First-principles data

a shorted capacitor of tetragonal (P4mm) PbTiO3 (001) between SrO-ended SrRuO3(001) electrodes, 17 cation planes thick, ending in TiO2, cubic perovskite SrRuO3 strained to fit the film, abrupt single-domain model, with Sn in place of all the outermost cations at its top interface, polarized away from the top interface by r2SCAN+rVV10 (remark: not checked against measurements; sensitive to spin; carriers spilled into the film in r2SCAN+rVV10, so barriers and fields reflect a pinned band edge, not the interface) => mid-film electric displacement 54.1 μC/cm²